With DFT-PBEsol, we obtain for orthorhombic Li2SiTe3 [Imm2] a volume of 28.8 Å³ per atom.
With DFT-PBEsol, we obtain for monoclinic Co3Ni [C2/m] a volume of 10.4 Å³ per atom.